First-principles data

Hf2KN3 [No. 164] | PBEsol | elastic Debye temperature: 436.9 K
InScN2 [No. 160] | PBEsol | elastic Debye temperature: 410.6 K
AlGaInSb3 [No. 9] | MACE-MPA-0 (machine-learned potential) | elastic Debye temperature: 221.0 K
SrCoO6Cl [P312] | LDA+U | elastic Debye temperature: 558.7 K
RbInS2 [I-4m2] | PBEsol | elastic Debye temperature: 228.5 K
VAuO3 [No. 8] | PBEsol | elastic Debye temperature: 245.5 K
Al5NiCo [No. 8] | PBEsol | elastic Debye temperature: 418.4 K
AlInPSb [No. 17] | PBEsol+D3(BJ)+SOC | elastic Debye temperature: 280.2 K